DFT results

At the DD-PBE0 on HSE06 geometries level, Ag_Si in 4H-silicon carbide [P6_3mc, no. 186] (4H polytype, charge -2, spin 1/2, on the hexagonal site of Si, about C1 symmetry, nucleus: Si with 4 C at 1.83 to 1.90 Å, 4.94 Å from the atom with the most spin) (remark: rough, as it's sensitive to the k-mesh; the isotropic part lacks core polarization) shows an A_iso(²⁹Si) of 15.6 MHz and a ²⁹Si anisotropic hyperfine parameter b (with A∥ = a + 2b) of -0.83 MHz. According to optB88-vdW on rev-vdW-DF2 geometries, an ordered monolayer of the phosphonic acid C4H11O3P (R-PO(OH)2 → RPO3H* + H*, R = butyl, H* on a surface anion) on bare tetragonal SrTiO3(001), SrO-ended (4.95 molecules per nm², 3 per cell) (remark: this kind of calculation missed its lab check; such changes were mostly too negative) has a work function shift ΔΦ on coating (vacuum-level step, excluding band bending) of 2.00 eV. At the RPBE//rev-vdW-DF2 level, the reaction Co(iPr-amd)2* → Co(CH3CH(CH2)NC(CH3)NCH(CH3)CH3)(iPr-amd)* + H* on Co/Si-terminated CoSi(100) precovered with 3.8 I per nm² (1.56 nm² cell, iPr-amd: N,N'-diisopropylacetamidinate) (remark: the barrier may be too high, as the path starts above the reactants' lowest state; the search may have missed a lower arrangement of the layer; may be bound too weakly, as this method favours another spin; the reactant is unbound in this method, so this means little) shows an activation energy (Ea) relative to the adsorbed reactant state of 1.54 eV. According to DD-PBE0 on r2SCAN geometries, an extra iridium atom in compacted amorphous SiO2 (Fermi level in the centre of the gap) (remark: not checked against measurements; the glass is a bond-switching model) has a preferred charge state of 0.00 e. At the rev-vdW-DF2 level, an ordered monolayer of the carboxylic acid C7H6O2 (R-COOH → RCOO* + H*, R = phenyl, H* on a surface anion) on bare MgO(100) (3.79 molecules per nm², 2 per cell) shows an average number of bonds to the surface of 2 per molecule and a mean d(O_mol–Mg_surf) of 2.06 Å. According to rev-vdW-DF2, Pt(PF3)3 adsorbed on Pt(111) (remark: some starts fell apart, so it may be short-lived) has a shortest Pt(adsorbate)–Pt(surface) bond length of 2.70 Å, a d_Pt–P of the adsorbed species of 2.29 Å and a d_max(F-P) within the adsorbate of 1.58 Å. At the HSE06 on r2SCAN geometries level, an O atom (bonded to 3 In and 1 Ga at 2.07 to 2.35 Å) in non-crystalline In–Ga–Zn oxide with [In]:[Ga]:[Zn] = 3:2:1 (defect-free, melt-quenched sample 8) (remark: such values missed their lab check; a learned potential made the glass) shows an oxygen-17 quadrupolar coupling C_Q of -1.97 MHz. According to r²SCAN, the V_O-Sc_Zr complex in monoclinic zirconium dioxide [P2_1/c, no. 14] (charge state -1, at the O site coordinated by 4 Zr at 2.15–2.27 Å) (remark: the vacancy's electrons may be shared out unevenly) has a Bader charge on a single O atom at 2.1 Å from the defect centre of -1.38 e, a Bader charge on a single O atom at 2.2 Å from the defect centre of -1.38 e, a Bader charge on a single O atom at 2.3 Å from the defect centre of -1.30 e, a Bader charge on a single O atom at 2.4 Å from the defect centre of -1.30 e, a partial charge q from Bader analysis of one Zr atom 2.7 Å away from the defect center, the lower in signed value of 2 types there of 2.08 e and a net Bader charge of one zirconium atom located 2.7 Å from the center of the defect, for the higher-valued of 2 kinds of site there of 2.38 e. At the HSE06 on r2SCAN geometries level, a Zn atom (bonded to 4 O; 3.18 Å from the defect) at an O vacancy (charge +2; the missing O was bonded to 4 In; nearest metals In at 2.2 Å, In at 2.3 Å, In at 2.4 Å, In at 2.8 Å and Zn at 3.2 Å) in amorphous In-Zn-O with In:Zn = 1:1 (remark: such values missed their lab check; a learned potential made the glass) shows a C_Q(⁶⁷Zn) of 33.9 MHz. According to r2SCAN+rVV10, a Cl atom (bonded to In) of intact adsorbed InCl3 on hydroxylated monoclinic HfO2(-111), with 2.3 terminal OH and 2.3 bridging OH per nm² (coverage 0.76 per nm²) has an interatomic distance between bonded Cl and In atoms of 2.35 Å and a perpendicular height above the outermost heavy atom of the adsorbate-free substrate of 2.7 Å. At the r2SCAN-D4//ωB97X-D3(BJ) level, an intermediate of the gas-phase ligand exchange Nb((CH3)3CN)(N(CH3)2)3 + AlH(CH3)2 → NbH((CH3)3CN)(N(CH3)2)2 + Al(N(CH3)2)(CH3)2 (singlet spin state, old bonds retained alongside the new) (remark: not checked against measurements) shows an enthalpy change from the free reactants at 298 K of -151.4 kJ/mol. According to TASK, N_O defect near the interface between amorphous Al2O3 and the amorphous InGa3Zn2O8 beneath it (interface 1, depth 1.2 Å into a-Al2O3, CN(Al) = 2, CN(Ga) = 1) (remark: one site in one model; one charge is only metastable; the glass itself may hold the carrier; includes a wider rearrangement of the stack; not converged with the cell's size; an unsure charge correction; the same calculation in HSE06 missed its lab check) has a defect level (+5/+4) above EV of a-InGa3Zn2O8 of -0.23 eV.